Computed values

Within r²SCAN+U, CoLiO2 in P63/mmc is found to have an optical permittivity ε_opt of 5.20, a frequency of the lowest-lying optical mode of -28 cm^-1 and a highest optical phonon frequency for q → 0 including the nonanalytic term of 707 cm^-1. SrPdSi in P213 was studied in PBEsol, where its λ_ep⟨(ħω)²⟩ equals 82 meV² and its logarithmic average phonon frequency ω_log equals 14.8 meV.